Formula & Case & Method & Remark & ⟨d⟩ of the stretching bonds [Å] \\
\hline
Q³ α-cristobalite SiO$_{2}$(101) surface (4.9 SiOH nm⁻²) & band of the Si-O stretch of OH bonded to Si (mixed with the motion of the slab's own bonds; the higher in wavenumber of 2 such; 2 modes per cell) at the reacting site after the step O-H* + SiMe2(NMe2)2 → O-SiMe(NMe2)2* + CH4, slab model with a cell area of 1.6 nm² & rev-vdW-DF2 & the product may have lower forms & 1.633 \\